Computed values

Task: estimate the r2SCAN on HSE06 geometries result for nickel at the magnesium position in cubic MgO (space group Fm-3m, No. 225) (charge -1, spin 1/2, about D2h symmetry, nucleus: Mg with 6 O at 1.99 to 2.12 Å, 4.23 Å from the atom with the most spin, mean of 2 alike).
Answer: ²⁵Mg quadrupolar coupling constant CQ -5.90 MHz and net unpaired spin inside the atomic Voronoi polyhedron 0.001 electrons